At the r2SCAN+U level, a (100) slab of MnZnAg2O4 in P2/m (remark: may be polar) shows a surface energy of 0.9 J/m².
At the r2SCAN+rVV10 level, a (0001) slab of hexagonal tantalum disilicide shows a surface energy of 2.8 J/m².
According to r²SCAN, the (114) surface of Zr4AlGe7 in I-4m2 has a surface energy of 1.4 J/m².
At the r²SCAN level, a (001) slab of Mo3Ti3B4 in Amm2 shows a surface energy of 3.4 J/m².
At the r2SCAN+rVV10 level, the (010) surface of CuBSeS in Cc shows a surface energy of 0.5 J/m².
At the r²SCAN level, a (10-11) slab of Al3YGe3 in R-3 shows a surface energy of 0.8 J/m².
At the r²SCAN level, a (101) slab of Ti8ON3 in P2/m shows a surface energy of 2.4 J/m².
At the r2SCAN+rVV10 level, a (10-12) slab of Ba3BO3As in P63/mmc (remark: may be polar) shows a surface energy of 1.2 J/m².
At the r²SCAN level, a (11-23) slab of Ti6O in P-31c shows a surface energy of 2.2 J/m².
At the r2SCAN+rVV10 level, a (310) slab of NbY3O in Pm-3m shows a surface energy of 1.5 J/m².
At the r²SCAN level, a (110) slab of Zn3CoSc4 in P4/mmm shows a surface energy of 1.5 J/m².
At the r2SCAN+rVV10 level, a (100) slab of PbGa2Te in I-42d shows a surface energy of 0.6 J/m².
According to r2SCAN+rVV10, a (411) slab of bcc sulfur(VI) fluoride (remark: perhaps lowered by a distortion) has a surface energy of 0.0 J/m².
According to r²SCAN, a (111) slab of InPd2As in P21/c has a surface energy of 1.0 J/m².
At the r2SCAN+U level, a (311) slab of NiMg6O8 in Fm-3m (no spin) (remark: may be polar) shows a surface energy of 2.2 J/m².
At the r²SCAN level, a (131) slab of YGe2 in Cmmm shows a surface energy of 0.7 J/m².
At the r²SCAN level, a (10-11) slab of lead metagermanate (PbGeO3) in R-3 shows a surface energy of 0.3 J/m².
At the r2SCAN+rVV10 level, a (11-26) slab of AlGaSb2 in R3m shows a surface energy of 0.8 J/m².
According to r2SCAN+rVV10, a (001) slab of Sc4SbTe3 in I4/mmm has a surface energy of 0.6 J/m².
At the r²SCAN level, a (301) slab of MoTa8 in I4/mmm shows a surface energy of 2.6 J/m².
At the r2SCAN+rVV10 level, a (01-12) slab of Pb2HgSb2 in R-3m (remark: perhaps lowered by a distortion) shows a surface energy of 0.5 J/m².
According to r²SCAN, a (21-31) slab of WHo6O12 in R-3 has a surface energy of 1.1 J/m².
According to r²SCAN, a (111) slab of half-Heusler MnCoTe has a surface energy of 1.1 J/m².
At the r²SCAN level, a (10-2) slab of Mo2Zn3O9 in P21/m shows a surface energy of 0.5 J/m².